First-principles data

At the DFT-r2SCAN level, B$_3$Ga$_2$N$_5$ in Cm, No. 8 ((010)-plane biaxial strain: -0.75%) (remark: doubtful) shows a directional harmonic mean hole mass ⟨1/m$_h$*⟩⁻¹ of 0.627 m₀. According to r²SCAN+D3(BJ), AgBaCuSe$_2$ in Cmme, No. 67 has a directional harmonic mean hole mass ⟨1/m$_h$*⟩⁻¹ of 0.569 m₀. At the r²SCAN+D3(BJ) level, HfMo$_2$Se$_8$ in P-3m1, No. 164 shows a directional harmonic mean hole mass ⟨1/m$_h$*⟩⁻¹ of 0.500 m₀. At the WC level, Br$_2$CsI in P6$_3$/mmc, No. 194 shows a directional harmonic mean hole mass ⟨1/m$_h$*⟩⁻¹ of 1.734 m₀, a C11 of 9.86 GPa, a C12 of 7.19 GPa, a C13 of 6.29 GPa and a C33 of 9.47 GPa. According to DFT-r2SCAN, ordered Si$_{0.5}$Sn$_{0.5}$ in I-4, No. 82 has a directional harmonic mean hole mass ⟨1/m$_h$*⟩⁻¹ of 0.127 m₀. According to rVV10, Nb$_2$S$_{10}$Sn$_3$ in C2/m, No. 12 (sheared by +3% between the [010] and [100] axes) has a directional harmonic mean hole mass ⟨1/m$_h$*⟩⁻¹ of 1.532 m₀, a strain energy of -0.267 meV atom⁻¹ and a τ of 0.991 GPa. At the DFT-r2SCAN level, GeHf$_2$O$_8$Sn in Pmmm, No. 47 shows a directional harmonic mean hole mass ⟨1/m$_h$*⟩⁻¹ of 1.691 m₀ and a ΔE vs. Immm order of 12.02 meV atom⁻¹. According to r²SCAN+D3(BJ), BrClFGeH$_3$ in Pnma, No. 62 has a directional harmonic mean hole mass ⟨1/m$_h$*⟩⁻¹ of 2.623 m₀. According to PBEsol+D3(BJ), C$_4$H$_4$O$_2$ in P2$_1$, No. 4 (at p = 1 GPa) (remark: doubtful) has a directional harmonic mean hole mass ⟨1/m$_h$*⟩⁻¹ of 2.845 m₀. According to DFT-r2SCAN, orthorhombic O$_4$SnW (sheared by +4.5% between the [001] and [100] axes) has a directional harmonic mean hole mass ⟨1/m$_h$*⟩⁻¹ of 1.655 m₀, a strain energy of 2.830 meV atom⁻¹ and a τ of 1.508 GPa. At the DFT-PBEsol level, Ca2HgO3 in Immm (remark: doubtful) shows a directional harmonic mean hole mass ⟨1/m$_h$*⟩⁻¹ of 1.023 m₀. At the r²SCAN+rVV10 level, C$_{12}$H$_{16}$CdN$_2$S$_8$ in C2/m, No. 12 (remark: doubtful) shows a directional harmonic mean hole mass ⟨1/m$_h$*⟩⁻¹ of 2.818 m₀.